Computed values

amorphous In-Ga-Zn oxide (In:Ga:Zn = 2:3:1), O atom (bonded to 1 In, 2 Ga and 1 Zn; 2.73 Å from the defect) at an O vacancy holding two H (charge +2; as one H on metal and a hydroxyl; the missing O was bonded to 1 In and 2 Ga; nearest metals Ga at 1.9 Å, In at 1.9 Å, Ga at 3.1 Å, Ga at 3.2 Å and Ga at 3.6 Å)
functional: r2SCAN meta-GGA
remark: not checked against measurements; a learned potential made the glass; includes a lasting rearrangement of the glass; without the cell's charged background, about 0.2 eV higher per unit of positive charge; with the core hole its sign may differ
initial-state O 1s core-level binding energy shift relative to the O average in the defect-free film: 0.67 eV
O 1s binding energy shift in the initial-state approximation, relative to the same atom without the defect: 0.18 eV

short-circuited NiSi2(001)/HfO2(001)/NiSi2(001) capacitor with a ferroelectric Pca2_1 film and Si-terminated electrodes, ferroelectric: 8 cation layers, single domain, electrodes: fluorite-type NiSi2 strained to the ferroelectric, interfaces: abrupt, polarization reference: cubic fluorite
functional: PBEsol with a finer k-mesh on r2SCAN+rVV10 geometries
remark: the same calculation in r2SCAN+rVV10 missed its lab check; the electrode is strained by up to 6.7%; an electrode reconstructed; includes any change in the interface's bonding
n-type SBH difference between polarization states (away from minus toward the electrode): 0.14 eV

zinc-blende InP (F-43m), In on P's site, charge 0, spin 1, about C3v symmetry, nucleus: In with 3 P at 2.53 to 2.56 Å and 1 In at 2.79 Å, 2.79 Å from the atom with the most spin, mean of 3 alike
functional: HSE06 hybrid DFT
remark: the isotropic part lacks core polarization
A(¹¹⁵In) principal value (smallest in magnitude): 243 MHz
principal ¹¹⁵In hyperfine coupling constant of intermediate magnitude: 245 MHz
largest-magnitude principal value of the ¹¹⁵In hyperfine tensor: 388 MHz

interstitial O in amorphous In-Ga oxide (In:Ga = 2:1), at a site where it rests at charge 0 as a peroxide ion, with O bonded to Ga at 2.07 Å, In at 2.31 Å, In at 2.55 Å, and O bonded to In at 2.14 Å, In at 2.19 Å
functional: HSE06 hybrid DFT
remark: a learned potential made the glass; not checked against measurements, and a related check on crystals missed; a single hole may be bound too weakly; one site in one model
(0/-) thermodynamic transition level below the conduction band edge: 0.36 eV
(0/-) thermodynamic transition level above the valence band edge: 2.08 eV

m-O2Zr, Ti_Zr-Y_Zr pair, charge 0, spin 1/2, about C1 symmetry, nucleus: O with 3 Zr at 2.05 to 2.17 Å, 2.7 Å from the atom with the most spin
functional: r2SCAN on HSE06 geometries
remark: a lower, rearranged state exists; in a test radical the isotropic part was over 25% off the all-electron value
¹⁷O A_iso: -7.13 MHz
anisotropic part b of the ¹⁷O hyperfine interaction (A∥ = a_iso + 2b): -7.82 MHz

amorphous gallium zinc oxide (1:5 Ga:Zn) with one O replaced by Cl, O site, pre-defect bonds 1.80/1.82 Å to Ga and 1.96 Å to Zn, EF = EC, vs. ½Cl2 and ½O2
functional: DD-PBE0
remark: a learned potential made the glass; not checked against measurements; one site in one model; includes a lasting rearrangement of the glass
ΔEf (charge +1): 2.26 eV

bare (110) face of In0.5Ga0.5As, surface As atom (bonded to 2 Ga and In, and to Ga of the adsorbate; 0.4 Å below the adsorbate-free surface's top heavy atom) beside reacted GaMe3 (split into C2H6Ga (on As) and CH3 (on Ga)), adsorbed at a surface density of 0.69 × 10¹⁴ per cm²
functional: PBEsol ΔSCF on r2SCAN+rVV10 geometries
remark: its lab check passed, but had no case like this; the alloy is an ordered stand-in; its calibration, in a metal, may not carry over; other products may be lower
As 3d5/2 BE (vs. E_vac of the adsorbate-free surface, one-point calibration to experiment): 45.74 eV

otherwise bare Si0.5Ge0.5(001)-2×1 surface, biaxially strained by −2.0% to match the in-plane lattice of Si, reaction SnH2* → SnH* + H* (decomposition of an adsorbed fragment; the group's H moves to a surface Ge atom that is bonded to its site) bridging neighbouring atoms of two dimers in one row (Si and Si), 2.36 nm² surface cell
functional: r2SCAN+rVV10
remark: one random arrangement of the alloy
zero-point correction to the activation barrier: -0.06 eV

Ir(111) (clean surface), C atom (in C6H18HfN3; bonded to 3 H and N; C-N 1.47 Å; one of 5 alike) of the adsorbed product of the step Hf(NMe2)4 → Hf(NMe2)3* + NMe2*, adsorbed at a surface density of 0.98 × 10¹⁴ per cm²
functional: r2SCAN ΔSCF on r2SCAN+rVV10 geometries
remark: not checked against measurements; the product may have lower forms
core-level C 1s binding-energy shift (relative to C bonded to 3 H and N in gaseous Hf(NMe2)4, a mean over 8 such atoms, after adding the adsorbate-free surface's work function): -0.06 eV
initial-state part of the C 1s shift (relative to C bonded to 3 H and N in gaseous Hf(NMe2)4, a mean over 8 such atoms, after adding the adsorbate-free surface's work function): 2.27 eV
final-state (screening) part of the C 1s shift (relative to C bonded to 3 H and N in gaseous Hf(NMe2)4, a mean over 8 such atoms, after adding the adsorbate-free surface's work function): -2.33 eV

monoclinic HfO2(-111) after fluorination to a coverage of 18.3 F/nm², one impact of a neutral 25 eV Ne atom, incident along the surface normal, aim point 0.1 Å from the topmost Hf, trajectory 0.54 Å from F (1.8 Å above the top) and 0.10 Å from a top Hf, T = 0 K, depth measured down from the topmost host atom (negative above)
functional: r2SCAN molecular dynamics
remark: one trajectory, not a mean
distance from the impinging particle to its closest neighbor after 0.8 fs of simulation time: 2.77 Å
distance from the impinging particle to its closest neighbor after 5 fs of simulation time: 2.14 Å
distance from the impinging particle to its closest neighbor after 9.3 fs of simulation time: 1.55 Å
distance from the impinging particle to its closest neighbor after 13.5 fs of simulation time: 1.30 Å
distance from the impinging particle to its closest neighbor after 16 fs of simulation time: 1.49 Å
distance from the impinging particle to its closest neighbor after 24.8 fs of simulation time: 2.37 Å

gaseous GaMe2(NSi2H6), name: (disilylamido)dimethylgallium
functional: G0W0@ωB97X-D3(BJ)//ωB97X-D3(BJ)
BE of occupied level 1 (levels counted from the highest, degeneracies grouped): 9.7 eV

Br-covered Si(111) with one adatom bound to each topmost Si, etch step (*Si)3SiBr + HF(g) → (*Si)2SiBrF + *SiH (HF breaking the Si-Si back bond), 1.15 nm² surface cell
functional: r2SCAN+rVV10
remark: other bonds change too; the product probably lies well above its usual form
length of the new silicon–fluorine bond in the reaction product: 1.62 Å
length of the new silicon–hydrogen bond in the reaction product: 1.51 Å

CH3CH2OH* → CH2CH2OH* + H* on Rh(111) with 2.5 Me-amd per nm², 1.57 nm² cell, Me-amd: N,N'-dimethylacetamidinate
functional: optB88-vdW//rev-vdW-DF2
remark: the same calculation in rev-vdW-DF2 missed its lab check on clean surfaces' barriers
activation barrier relative to the adsorbed reactant: 0.98 eV
Ea,rev (from separately adsorbed products): 0.67 eV

H-covered Ge(001)-2×1, reaction GeCl2(g) + H* → GeHCl2* (insertion in a surface bond) at a surface Sn atom next to Ge, 2.56 nm² surface cell
functional: ωB97M-V//r2SCAN+rVV10
remark: not checked against measurements
adsorption energy of the reactant before it reacts (negative values mean binding): -0.72 eV
overall reaction energy, from the separated reactants to the product: -1.20 eV

GaN (P63mc), ordered alloy with Al on 1 of 8 Ga sites, wurtzite structure, neutral Ga7AlN8 cell of symmetry P3m1, in tension along [0001], other stresses relaxed
functional: r2SCAN meta-GGA
shortest Ga–N bond length at peak stress among bonds present in the unstrained crystal: 1.95 Å
max. Ga-N interatomic distance at max. stress (zero-strain neighbor list): 2.24 Å
shortest Al–N bond length at peak stress among bonds present in the unstrained crystal: 1.9 Å
max. Al-N interatomic distance at max. stress (zero-strain neighbor list): 2.12 Å

otherwise adsorbate-free Ge(001)(2×1), loss peak (mostly the Ge-H stretch of GeH bonded to three Ge) in the infrared difference spectrum (after less before, reacting groups only, field normal to the surface, 20 cm-1 line width) of the step I* + H* → HI(g) (at facing atoms of two dimer rows (Ge-I and Ge-H)), cell area 2.6 nm²
functional: r2SCAN+rVV10
remark: not checked against measurements; the product may have lower forms
IR band strength lost per cell, taken as that of one line with the same peak amplitude: 14 km/mol

HfO4Si (I4_1/amd), F_O-Ti_Hf pair, charge 0, spin 1/2, about Cs symmetry, nucleus: O with 1 Si at 1.63 Å, 1 Ti at 2.11 Å and 1 Hf at 2.25 Å, 2.11 Å from the atom with the most spin, mean of 2 alike
functional: DD-PBE0 on HSE06 geometries
¹⁷O A_iso: 4.33 MHz
anisotropic part b of the ¹⁷O hyperfine interaction (A∥ = a_iso + 2b): -0.43 MHz
integrated spin magnetization in the atom's Voronoi volume: 0.001 electrons

In-Ga-O in the amorphous phase (In:Ga at. ratio 1:5), O atom (of a hydroxyl; neighbours Ga at 1.98 Å (which has 6 O), In at 2.23 Å (7 O); H at 0.964 Å; 0.96 Å from the defect) at interstitial H (charge -1; as a hydroxyl; nearest metals Ga at 2.6 Å, In at 2.7 Å, Ga at 2.8 Å, Ga at 3.1 Å and Ga at 3.2 Å)
functional: r2SCAN meta-GGA
remark: such values missed their lab check; a learned potential made the glass; metals trap two of the electrons, and in HSE06 such forms are almost never as stable as charge +1; includes a lasting rearrangement of the glass
¹⁷O quadrupolar coupling constant C_Q: -7.33 MHz
asymmetry ηQ of the quadrupole coupling tensor: 0.69

P at the coincidence interface of Cu(111) with Ti-terminated TiN(111), one solute atom per 0.66 nm², matched at 4:3 surface cells, rotated by 30°, TiN strained by -2.4% and -2.4%
functional: RPBE
remark: not checked against measurements; an idealized interface, with no sites tried inside the TiN
segregation energy at the most stable site, relative to a substitutional site in bulk Cu (negative = favorable segregation): -0.86 eV

an antiparallel bilayer of CdCl2 on GaSe in AbbA BaC stacking, sites lettered from the bottom, anions in capitals, strained to a common lattice
functional: optB86b-vdW
remark: not checked against measurements
VBM relative to the vacuum level above: -5.910 eV
conduction band edge Ec relative to the vacuum level on the upper side: -4.259 eV

amorphous In-Ga-Zn oxide (In:Ga:Zn = 4:1:1), Zn atom (bonded to 4 O at 1.90 to 2.05 Å), defect-free, quenched sample 6
functional: LAK on r2SCAN geometries
remark: such values missed their lab check; a learned potential made the glass
⁶⁷Zn C_Q: -14.8 MHz

single Rh interstitial in amorphous SiO2 containing one OH group for every six Si atoms, charge q = -1, EF − E_VBM = Eg/2, mean of the per-cell minimum-energy sites
functional: r2SCAN+rVV10 on r2SCAN geometries
remark: not checked against measurements; the glass is a bond-switching model; the glass settled further in some cells
incorporation energy with respect to bulk Rh: 4.63 eV
insertion energy relative to an isolated Rh atom: -1.15 eV

loss of one H atom from adsorbed CH2CCH2 to the Hf/N-terminated HfN(100) surface, leaving CH2CCH* and H*
functional: harmonic transition-state theory on RPBE//rev-vdW-DF2
base-10 logarithm of the forward reaction rate constant in s⁻¹ at 200 °C: 2.3
base-10 logarithm of the forward reaction rate constant in s⁻¹ at 300 °C: 4.3
base-10 logarithm of the forward reaction rate constant in s⁻¹ at 400 °C: 5.7
log10 of the reverse rate coefficient in s⁻¹ per surface site at 300 °C, for unit coverages of the reacting species: 3.1
log10 of the fraction of gas-phase collisions with the surface that lead to reaction at 300 °C: -2.3

unmodified ruthenium (0001), ordered monolayer of the carboxylic acid C8H8O2 (R-COOH → RCOO* + ½ H2, R = benzyl)
functional: BEEF-vdW on rev-vdW-DF2 geometries
remark: not checked against measurements; a small difference, which magnifies errors
reaction energy per additional molecule as coverage goes from 3.17 to 3.97 nm⁻² (negative if favourable): -1.5 eV
reaction energy per additional molecule as coverage goes from 3.97 to 4.54 nm⁻² (negative if favourable): 1.5 eV